HCl adsorbed on amorphous Si3N4 with 4.3 F and 4.3 NH per nm² (coverage 0.86 per nm², intact) was studied in RPBE-D3//r2SCAN+rVV10 (remark: not checked against measurements; one small patch, and a learned potential made the glass; the surface is metastable, as it has a lower form), where its adsorption energy, negative when adsorption is favourable equals -0.45 eV.